Simulation summary

compound	system	theory	remark	result
amorphous SiO2 surface bearing 1.4 free OH groups per square nanometer	etch step (*O)3SiF + HF(g) → (*O)2SiF2 + *OH (HF breaking the Si-O back bond), Si center, neighbors before reaction F (1.58 Å), O (1.63 Å), O (1.63 Å) and O (1.65 Å), scission of the 1.65 Å bond, 1.45 nm² cell	r2SCAN+rVV10	one patch of a glass that a learned potential made; one site of one small amorphous model; other bonds change too; the surface is metastable, as it has a lower form	Si-F distance at the transition state (a bond that the reaction forms) 2.00 Å; O-H distance at the transition state (a bond that the reaction forms) 1.19 Å; fluorine–hydrogen separation in the transition state for the bond that breaks 1.15 Å; silicon–oxygen separation in the transition state for the bond that breaks 1.87 Å; lower limit for the imaginary reaction-coordinate frequency of the activated complex 500 cm⁻¹
Si(100)-(2×1), with one H on each dimer atom	etch step (*Si)2SiF2 + HF(g) + H2O(g) → (*Si)SiF3 + *SiH + H2O(g) (HF breaking the Si-Si back bond, with H2O as the proton's relay; once the site has reacted with 1 HF), 1.18 nm² cell	r2SCAN+rVV10	-	r(Si-F) at the TS, bond formed 1.63 Å; r(O-H) at the TS, bond formed 0.98 Å; r(Si-H) at the TS, bond formed 1.95 Å; fluorine-hydrogen distance in the transition-state geometry, for the bond that breaks 2.64 Å; oxygen-hydrogen distance in the transition-state geometry, for the bond that breaks 1.12 Å; Si···Si separation in the transition state, a bond that is broken 2.85 Å